First-principles data

(110) Ag4 Al1 Zn5 surface (P4/mmm, No. 123), 5.9 Å film / DFT (LDA) (remark: doubtful: it includes the strain energy of another functional's geometry) / surface energy γ: 1.26 J m⁻²
(110) B6 Sr1 surface (Pm-3m, No. 221), 8.9 Å film / PBEsol+D3(BJ) (remark: doubtful: it includes the strain energy of another functional's geometry) / surface energy γ: 3.40 J m⁻²
(11-20) Ag2 Ca4 Ga1 Zn1 surface (R-3m, No. 166), 7.7 Å film / WC (remark: doubtful: it includes the strain energy of another functional's geometry) / surface energy γ: 0.88 J m⁻²
(110) La5 Pt1 Zn4 surface (P4/mmm, No. 123), 10.4 Å film / HSE03 (remark: doubtful: it includes the strain energy of another functional's geometry) / surface energy γ: 0.79 J m⁻²
(001) La1 Rh1 Si1 surface (P213, No. 198), 9.5 Å film / DFT (PBEsol) / surface energy γ: 1.47 J m⁻²
(100) Ag3 Ti2 surface (P4/nmm, No. 129), 6.7 Å film / hybrid DFT (HSE06) (remark: doubtful: it includes the strain energy of another functional's geometry) / surface energy γ: 1.41 J m⁻²
(010) Mo2 Ta1 Ti1 surface (Cmcm, No. 63), 8.9 Å film / EAM (force field) / surface energy γ: 1.89 J m⁻²
IrCo3 (P-6m2), (11-20) surface, 6.4 Å film / DFT (PBEsol) / surface energy γ: 2.87 J m⁻²
(001) O4 Rb1 Re1 surface (I41/a, No. 88), 9.7 Å film / hybrid DFT (HSE06) / surface energy γ: 0.13 J m⁻²
(101) Ru1 V4 W1 surface (P4/mmm, No. 123), 11.3 Å film / vdW-DF3-opt1 (remark: doubtful: it includes the strain energy of another functional's geometry) / surface energy γ: 3.33 J m⁻²
(11-20) Ag1 Al4 Ni3 surface (R3m, No. 160), 5.4 Å film / DFT (PBEsol) / surface energy γ: 1.40 J m⁻²
(010) Al3 La3 Si1 surface (Imm2, No. 44), 8.8 Å film / HSE12+SOC (remark: doubtful: it includes the strain energy of another functional's geometry) / surface energy γ: 1.21 J m⁻²
Y6Al2C (Fm-3m), (111) surface, 11.1 Å film / r2SCAN+SOC (remark: doubtful: it includes the strain energy of another functional's geometry) / surface energy γ: 1.07 J m⁻²
Ti2Se3 (R-3c), (10-11) surface, 7.8 Å film / hybrid DFT (HSE06) (remark: doubtful: it includes the strain energy of another functional's geometry) / surface energy γ: 0.93 J m⁻²
(11-20) Bi1 Sb1 Sn1 Zn1 surface (R3m, No. 160), 4.5 Å film / r2SCAN+SOC (remark: doubtful: it includes the strain energy of another functional's geometry) / surface energy γ: 0.36 J m⁻²
(100) In1 La4 Te3 surface (I4/mmm, No. 139), 6.4 Å film / DFT (r2SCAN) / surface energy γ: 0.53 J m⁻²
Rh2NiAl (Fm-3m), (110) surface, 6.2 Å film / PET-OMat-S (machine-learned potential) / surface energy γ: 1.92 J m⁻²
(001) In1 K1 S1 surface (Cmcm, No. 63), 6.0 Å film / PET-OMAD-S (machine-learned potential) / surface energy γ: 0.23 J m⁻²
(10-10) Al7 Zn2 surface (P-31m, No. 162), 8.5 Å film / r2SCAN+D3(BJ) / surface energy γ: 1.19 J m⁻²
(110) Mo3 Nb2 W6 surface (C2/m, No. 12), 8.8 Å film / DFT (r2SCAN) / surface energy γ: 3.35 J m⁻²
PdAuSb2 (P-3m1), (10-10) surface, 14.7 Å film / hybrid DFT (HSE06) (remark: doubtful: it includes the strain energy of another functional's geometry) / surface energy γ: 0.54 J m⁻²
(110) Au1 Pd4 Zn5 surface (P4/mmm, No. 123), 4.1 Å film / DFT (r2SCAN) / surface energy γ: 1.36 J m⁻²
(100) Mg1 Pb2 S3 surface (Immm, No. 71), 7.9 Å film / hybrid DFT (HSE06) / surface energy γ: 0.42 J m⁻²
(100) Pd6 Pt2 V1 surface (Fmmm, No. 69), 7.7 Å film / MS-PBEl (remark: doubtful: it includes the strain energy of another functional's geometry) / surface energy γ: 1.97 J m⁻²
(110) Sn1 V2 surface (I4/mmm, No. 139), 6.9 Å film / PET-OMat-S (machine-learned potential) / surface energy γ: 1.33 J m⁻²
(11-20) Ag1 Al2 Pt1 Ti2 surface (P-6m2, No. 187), 8.8 Å film / DFT (PBEsol) / surface energy γ: 1.79 J m⁻²
(100) Bi1 In2 Ti5 surface (I4/mmm, No. 139), 4.2 Å film / hybrid DFT (HSE06) (remark: doubtful: it includes the strain energy of another functional's geometry) / surface energy γ: 1.39 J m⁻²
(100) O4 Ti1 W1 surface (P21212, No. 18), 9.3 Å film / HSEsol (remark: doubtful: it includes the strain energy of another functional's geometry) / surface energy γ: 0.89 J m⁻²
Mg2C (Fm-3m), (111) surface, 18.8 Å film / hybrid DFT (HSE06) / surface energy γ: 0.95 J m⁻²
(010) N2 Te3 Y4 surface (C2/m, No. 12), 8.1 Å film / DFT (PBEsol) / surface energy γ: 0.90 J m⁻²
(110) Al4 Ni2 Pt1 Ru1 surface (P4mm, No. 99), 10.6 Å film / DFT (r2SCAN) / surface energy γ: 1.70 J m⁻²
(100) Al2 As3 Ga1 surface (Pmn21, No. 31), 6.0 Å film / optB86b-vdW (remark: doubtful: it includes the strain energy of another functional's geometry) / surface energy γ: 0.91 J m⁻²